Calculated properties

magnesium beryllium oxide MgBeO2 (#33) | r2SCAN | G: 81.2 GPa | Young's modulus (Y): 209 GPa | Poisson coefficient: 0.29 | D_calc: 3.00 g/cc | bulk modulus B: 166 GPa | universal elastic anisotropy index: 0.16